Simulation summary

formula; space group; functional; E_form [eV/atom]
CuAg3; #12; DFT-r2SCAN; 0.06